Calculations on ZrBr4 (space group P2/c) with rev-vdW-DF2 yield a V/N of 32.3 Å3/atom.
With Stillinger-Weber (force field), we obtain for CdZnS2 (space group P3m1) (-0.5% biaxial strain in the (0001) plane) a strain energy per atom of 0.540 meV/atom and an average in-plane stress (tensile positive) of -0.786 GPa.
With DFT-PBEsol, we obtain for SnSi3 (space group R3m) (+1% uniaxial strain along [11-20]) a strain energy per atom of 0.843 meV/atom and a uniaxial stress σ (positive in tension) of 1.123 GPa.
Calculations on NiCuIn2 (space group C2/m) with DFT (LDA) (remark: doubtful: it includes the strain energy of another functional's geometry) yield an enthalpy of formation of -0.15 eV per atom.